Computed values

LDA gives GaNaTe2(101) [I4/mcm] (slab thickness = 15.5 Å) an electron affinity χ of 4.46 eV.